Calculated properties

crystal & space group & functional & result \\
\hline
Y5Sn4 & Pnma & DFT-r2SCAN & electrons per atom (filled shells, Y 4d) 2.0; band centre from the Fermi level (filled shells, Y 4d) -1.82 eV; electrons per atom (filled shells, Sn 5s) 1.4; band centre from the Fermi level (filled shells, Sn 5s) -7.25 eV; electrons per atom (filled shells, Sn 5p) 3.2; band centre from the Fermi level (filled shells, Sn 5p) -1.91 eV \\
Ag$_3$Zn & C2/m, #12 & DFT-r2SCAN & interband ε2 (3 eV) 4.3; interband ε2 (5 eV) 3.5 \\
octalithium stannate (Li$_8$SnO$_6$) & R-3, #148 & r2SCAN + spin-orbit coupling & valence spin splitting 0.00 meV; valence spin splitting coefficient α 0.00 eV Å; conduction spin splitting 0.00 meV; conduction spin splitting coefficient α 0.00 eV Å \\
MgIn$_5$ & P-6m2, #187 & DFT-r2SCAN & plasma frequency 8.32 eV; rms Fermi velocity 12.3 ×10⁵ m/s; resistivity times mean free path 9.16 ×10⁻¹⁶ Ω m²; lowest plasma frequency 7.98 eV; highest plasma frequency 8.49 eV; resistivity times mean free path along best axis 8.94 ×10⁻¹⁶ Ω m² \\